1. O_i in a-In-Ga-Zn-O (In:Ga:Zn = 2:1:1), site hosting a peroxide (O₂²⁻) unit at defect charge 0, one O lying 2.12 and 2.22 Å from two In, the other 2.01 Å from Zn and 2.16 Å from In, electron chemical potential at the CBM, ½O₂ reference state: HSE06 (remark: a learned potential made the glass; not checked against measurements, and a related check on crystals missed; one site in one model) E_f (q = -2) -0.12 eV
2. reaction of WHBr₄ with H₂ to form WH₂Br₃ and HBr in the gas phase: CCSD(T)//ωB97X-D3(BJ) (remark: the same calculation in ωB97M-V missed its lab check on transition metals' reaction enthalpies; strong spin-orbit coupling is left out) enthalpy change of the reaction at 298 K 67.8 kJ mol⁻¹
3. B1 magnesium monoxide, gallium on the magnesium site complexed with fluorine on the oxygen site, most stable configuration of each charge state: HSE06 (remark: not checked against measurements) change in defect formation energy at -1.5% volumetric strain under hydrostatic deformation, charge state 0 195 meV, change in defect formation energy at +1.5% volumetric strain under hydrostatic deformation, charge state 0 -192 meV, ΔE_f at -2% biaxial strain in the (001) plane, lowest-energy defect orientation, q = 0 329 meV, ΔE_f at +2% biaxial strain in the (001) plane, lowest-energy defect orientation, q = 0 -359 meV, ΔE_form (-1% strain, uniaxial stress ∥ [110], q = 0, most stable orientation) 81 meV, ΔE_form (+1% strain, uniaxial stress ∥ [110], q = 0, most stable orientation) -87 meV
4. La-doped HfO2/SiO2 on Si(001), O atom (bonded to 2 Si at 1.63 to 1.64 Å with an angle of 142°; 3.8 Å from the defect's centre; 2.0 Å into the amorphous SiO2 from the SiO2/HfO2 interface nearest the channel's lower face) at a Si dangling bond (backed by two Si and one O) with added OH (charge 0; 0.7 Å into the amorphous SiO2 from the Si/SiO2 interface at the channel's lower face) in a stack: HSE06 ΔSCF (remark: atoms' shifts narrowly missed their lab check; one small model of the interface) change in the same atom's O 1s binding energy on introducing the defect 0.09 eV
5. zinc-blende InP [F-43m], Sn on In's site next to a vacancy of P, charge +1, spin 1/2, about Cs symmetry, nucleus: In with 4 P at 2.55 to 2.57 Å, 7.22 Å from the atom with the most spin: DD-PBE0 on HSE06 geometries (remark: this charge is never the stable one; rough, as it's sensitive to the k-mesh; the isotropic part lacks core polarization) ¹¹⁵In isotropic hyperfine constant 57.2 MHz, b(¹¹⁵In) (A∥ = a + 2b) 2.64 MHz
6. *AlCl₂F → *AlCl₂ + *F on NiAl(100) (Al-terminated): RPBE//rev-vdW-DF2 (remark: this method puts whole depositions too far uphill) reaction energy at infinite separation of the adsorbed species 0.02 eV
7. bare, unpassivated (001) surface of the monoclinic polymorph of HfO₂, surface O atom (bonded to 2 Hf, and to Cl of the adsorbate; 0.1 Å above the adsorbate-free surface's top heavy atom) beside intact adsorbed Cl2, surface coverage 0.95 nm⁻²: r2SCAN+rVV10 (remark: the surface is metastable, as it has a lower form; partly dissociated, with a bond stretched by over 18%; at best metastable, as a reacted form is lower; a bond of the surface opens) O-Hf bond length (min) 2.11 Å, longest O–Hf bond 2.23 Å, interatomic distance of the O-Cl bond (substrate to adsorbate) 1.89 Å
8. bare Ru(0001), ordered monolayer of the phosphonic acid C6H6F9O3P (R-PO(OH)2 → RPO3H* + ½ H2, R = 1H,1H,2H,2H-perfluorohexyl): r2SCAN+rVV10 on rev-vdW-DF2 geometries (remark: this kind of calculation missed its lab check) surface coverage that minimizes the energy per molecule (out of 2.27, 2.65 and 3.17) 3.17 molecules/nm²
9. the reactant complex of the gas-phase addition Mo((CH3)3CN)2Cl2 + NH3 → Mo((CH3)3CNH)((CH3)3CN)(NH2)Cl2, singlet: ωB97X-D3(BJ) relative entropy at 298 K and 1 bar (vs. separated reactants) -147.0 J/(mol K), total Hirshfeld charge of the reactant 1 fragment -0.22 e
10. alpha-quartz silicon(IV) oxide, hafnium on the silicon site complexed with aluminum on the silicon site, charge 0, spin 1/2, about C1 symmetry, nucleus: O with 2 Si at 1.61 to 1.62 Å, 4.75 Å from the atom with the most spin: r2SCAN on HSE06 geometries (remark: HSE06, which gave the structure, may spread the hole too far; in a test radical the isotropic part was over 25% off the all-electron value) ¹⁷O Fermi contact term -2.65 MHz, anisotropic ¹⁷O hyperfine coupling constant b (A∥ = a + 2b) -6.76 MHz
11. w-aluminium nitride, zirconium on the aluminum site complexed with boron on the aluminum site, charge +1, C1 symmetry, local vibrational mode: the highest of 3 found about its light atoms, in a phonon gap: RPBE at r2SCAN's lattice (remark: its lab check passed, but had no case like this; the structure may be metastable in r2SCAN; the defect has a further local mode, which wasn't calculated) harm. freq. 624 cm⁻¹
12. the reaction Ni(Me-amd)2* → Ni(CH3NC(CH3)NCH2)(Me-amd)* + H* on Ni/Si-terminated NiSi(111) precovered with 5.2 Cl per nm², 1.54 nm² cell, Me-amd: N,N'-dimethylacetamidinate: RPBE//rev-vdW-DF2 (remark: the layer rearranges into a higher form than its reference, and a lower one may exist; the search may have missed a lower arrangement of the layer) forward activation barrier from the adsorbed reactant 1.13 eV, E_TS − E(gas-phase reactant) 0.60 eV, difference in gas-referenced transition-state energy between the covered and clean surfaces (covered − clean) 1.56 eV
13. F/Si(100)-(2×1) (two F per dimer, one on each atom), one impact of a neutral 25 eV Xe atom, θ_i = 0°, b = 1.31 Å from Si at −2.5 Å and 0.63 Å from Si at −3.9 Å relative to the top, T_slab = 0 K: RPBE on r2SCAN geometries (remark: not checked against measurements; a longer run might end differently; one trajectory, not a mean) energy of the relaxed slab containing the Xe, plus the ejecta at rest, minus that of the untouched slab and the free projectile 10.35 eV
14. hexagonal La2O3 [P-3m1], Y on La's site next to Zr on La's site, charge +1, on the O site with 4 La at 2.37 to 2.45 Å, atom: Zr with 6 O at 2.11 to 2.21 Å, part of the defect: r2SCAN ground-state q_Bader(Zr) 2.60 e
15. tetragonal (P42/nmc) Hf0.5Zr0.5O2 with N on 3.12% of the anion sites and compensating vacancies on 1.56% of the O sites, clamped to the polar phase's (001) plane at -2% biaxial strain, in its own lowest orientation, one quasi-random Hf16Zr16O61N2 cell: r2SCAN+rVV10 effective number of nearest neighbors of Hf 6.7, average bond length of Hf 2.123 Å, effective number of nearest neighbors of Zr 6.8, average bond length of Zr 2.149 Å, effective number of nearest neighbors of O 3.4, average bond length of O 2.136 Å
16. ferroelectric lithium metaniobate [R3c], platinum in an interstitial position: G0W0@r2SCAN + r2SCAN relaxation energies (remark: a lower state may be missing; spin-orbit coupling matters here, and is left out; less sure for a partly filled d or f shell; the host's gap is unsure; the guest may have taken a host atom's site; not converged with the cell's size; not checked against measurements) charge-state transition level (0/2+) referenced to the VBM 3.42 eV
17. tungsten monocarbide (WC) [P6̄m2], F randomly substituted for C, 2.9 defects per 100 lattice sites, i.e. 6% of the C sublattice: PBEsol atomic RMSD from ideal lattice sites 0.04 Å, largest principal strain against the equal-volume perfect lattice in any cell, good to 2 points 0.3 %
18. amorphous oxide of Ga and Zn in the atomic ratio 1:5, Zn atom (bonded to 3 O; 2.81 Å from the defect) at an O vacancy holding two H (charge 0; as two H on metals; the missing O was bonded to 1 Ga and 3 Zn; nearest metals Zn at 1.6 Å, Ga at 2.0 Å, Zn at 2.2 Å, Zn at 2.3 Å and Ga at 3.3 Å): r2SCAN (remark: such values missed their lab check; a learned potential made the glass) ⁶⁷Zn NQCC (C_Q) 58.7 MHz, electric field gradient asymmetry parameter 0.11
19. cubic yttrium(III) oxide [Ia3̄], copper on the yttrium site, Y site with O coordination number 6 and average bond distance 2.28 Å, supercell moment 2 μB for charge 0, 1 μB for charge -1, metastable atomic arrangement for charge 0: HSE06 (remark: the host also self-traps holes; such energies were too low in their lab check) vertical luminescence energy for valence-band hole capture, initial defect charge -1 0.19 eV, vertical photoionisation energy for hole release from charge state 0 2.42 eV
20. wurtzite zinc monoxide [P6₃mc], silicon on the zinc site complexed with copper on the zinc site, charge +2, spin 1/2, about C1 symmetry, nucleus: Si with 4 O at 1.64 to 1.67 Å, part of the defect, 3.54 Å from the atom with the most spin: r2SCAN on HSE06 geometries (remark: the isotropic part lacks core polarization) isotropic ²⁹Si hyperfine parameter A_iso 0.52 MHz, ²⁹Si anisotropic hyperfine parameter b (with A∥ = a + 2b) -0.28 MHz
21. aqueous-phase ligand substitution step [TiO(OH)₄]²⁻ + C₆H₆O ⇄ [TiO(C₆H₅O)(OH)₃]²⁻ + H₂O, ligand, in any protonation state: phenolate: ωB97M-V/SMD//B3LYP-D4 with 12 explicit outer waters (remark: not checked against measurements, and ωB97M-V/SMD's mean absolute error on binding constants is 2.5 log units) log10 equilibrium constant (25 °C) 1.4, standard reaction free energy ΔG° at 25 °C -8.2 kJ mol⁻¹
22. gas-phase addition of NH₃ to MoO₂(acac)2 giving Mo(NH₂O)(acac)2(OH), acac: acetylacetonate: ωB97M-V on a saddle from the learned potential OrbMol-v2 (remark: not checked against measurements; DFT didn't confirm this saddle) electronic energy of the transition state for step 2 of 2 on the singlet pathway relative to the separated reactants 244.6 kJ mol⁻¹
23. CH₃CH(CH₂)NCHCNC(CH₃)CH₃ on the mixed cobalt/silicon-terminated CoSi₂ (110) surface: rev-vdW-DF2 net QTAIM charge on the adsorbate -1.92 e, ΔΦ_ads at an area of 1.62 nm² per adsorbate -1.17 eV, largest harmonic frequency of the adsorbed species 3045 cm⁻¹
24. the reaction MoO2F2* → MoOF2* + O* on Mo(110) precovered with 3.6 C2H5 per nm², 1.12 nm² cell: rev-vdW-DF2 (remark: the layer rearranges into a higher form than its reference, and a lower one may exist) d(Mo–O) at the transition state for the bond being cleaved 2.81 Å, imaginary frequency of the transition state (magnitude, rigid slab) 54 cm⁻¹, net Bader charge of the adsorbate at the transition state -2.03 e, E_ZPE(TS) − E_ZPE(IS) -0.02 eV
25. osmium monosilicide (OsSi) [Pm3̄m], freestanding 0.21-nm-thick (110)-oriented thin film, 1 monolayer, 300 K, transport along [11̄0]: r2SCAN (remark: not checked against measurements; magnetic here, unlike the bulk, perhaps spuriously) width-normalized ballistic conductance at ΔE_F = -0.2 eV 4.03 G₀/nm, width-normalized ballistic conductance at ΔE_F = -0.1 eV 4.06 G₀/nm, width-normalized ballistic conductance at ΔE_F = +0.1 eV 4.28 G₀/nm, width-normalized ballistic conductance at ΔE_F = +0.2 eV 4.38 G₀/nm
26. wet-etch step in which aqueous F⁻ breaks the Zr-O bond of the ZrO₂ cluster model Zr(OH)₃-OZr(OH)₃, explicit solvation by 2 further H2O, 1 mol dm⁻³ etchant, mechanism in which the metal first coordinates the new ligand: LC-ωPBE-D3(BJ)/SMD//B3LYP-D4 (remark: this method missed its lab check; includes the metal's uptake of water; the metal may hold too few waters; forms with a further bridge, which can be much lower, were left out) complexation free energy at 25 °C (reactant complex minus separated reactants) -32.5 kJ mol⁻¹, activation free energy from the separated reactants to the first transition state (Zr–F bond formation) at 25 °C -16.0 kJ mol⁻¹, G(first intermediate) − G(separated reactants) at 25 °C (intermediate with the bond intact and a new non-water group on the metal) -77.1 kJ mol⁻¹, TS2 free energy referenced to the free reactants (H-transfer step, T = 25 °C) -32.9 kJ mol⁻¹, ΔG(separated reactants → Int2) at 25 °C, with the bond still intact and a new ligand other than water on the metal -80.0 kJ mol⁻¹, relative Gibbs energy of TS3 (Zr-O scission, 25 °C, separated reactants = 0) -27.1 kJ mol⁻¹
27. amorphous oxide of In and Zn in the atomic ratio 2:1, O atom (bonded to 2 In and 2 Zn; 3.60 Å from the defect) at an O vacancy holding one H (charge +1; as H on metal; the missing O was bonded to 3 In and 1 Zn; nearest metals In at 2.3 Å, In at 2.4 Å, In at 2.4 Å, Zn at 2.7 Å and In at 2.9 Å): LAK on r2SCAN geometries (remark: such values missed their lab check; a learned potential made the glass; the structure isn't a minimum in HSE06; includes a lasting rearrangement of the glass; the sign means little, as η is near 1) ¹⁷O C_Q -2.88 MHz
28. free-standing (111) slab of nonpolar orthorhombic (Pbcn) ZrO₂ with 5 cation layers, indices w.r.t. 5.0×5.6×5.2 Å cell, O swapped for 2 F on both sides, 2× per side per 48 Å²: LDA on r2SCAN+rVV10 geometries (remark: not checked against measurements; the Pbcn crystal isn't quite a minimum; the bare film is only metastable) oxygen-to-fluorine substitution energy of the bare film per O replaced by 2 F (reactant HF, byproduct H₂O, negative if favorable) -2.504 eV
29. interstitial C at the coincidence interface of B20 CoSi(001) with TiN(001), one solute atom per 0.77 nm², matched at 4:9 surface cells, rotated by 0°, TiN strained by -2.4% and -2.4%: r2SCAN (remark: this method missed its lab check; an idealized interface, with no sites tried inside the TiN; r2SCAN probably overstates its magnetism; the host has moments that may be an artifact; the interface was relaxed in a higher electronic state) Rice-Wang change in work of separation per solute atom, solute on the CoSi fracture surface (negative if embrittling) 0.36 eV, ΔW_sep (solute on the CoSi fracture surface) 0.08 J m⁻²
30. Mo3Al [Pm-3n], C trapped at a vacancy of Al, C next to 6 Mo, including the vacancy's formation, C taken from diamond, removed Al referred to the pure element: r2SCAN (remark: not checked against measurements) energy of solution ΔE_sol (ZPE not included) 4.44 eV
31. α-aluminium oxide [R3̄c], silicon on the aluminum site complexed with gallium on the aluminum site, charge 0, spin 1/2, about C3 symmetry, nucleus: Si with 6 O at 1.81 to 1.82 Å, part of the defect, 2.9 Å from the atom with the most spin: PBEsol on HSE06 geometries (remark: this charge is never the stable one; the isotropic part lacks core polarization) isotropic ²⁹Si hyperfine parameter A_iso 1.27 MHz, ²⁹Si anisotropic hyperfine parameter b (with A∥ = a + 2b) -0.45 MHz
32. amorphous oxide of In and Ga in the atomic ratio 2:1, O atom (bonded to 3 In and 1 Ga at 1.86 to 2.37 Å), quenched sample no. 8, free of defects: LAK on r2SCAN geometries (remark: such values missed their lab check; a learned potential made the glass) ¹⁷O C_Q -2.49 MHz